Simulation summary

When Pd8Te (I4/mmm, #139) (+2% uniaxial strain parallel to [001]) is calculated with DFT-LDA, the calculated band gap is 0.00 eV.